Calculated properties

According to HSE06, the point defect In_W in triclinic copper tungstate (P-1, no. 2) (substitution level 1/4) (remark: not the ground state) has a ΔE_sub of 8.82 eV.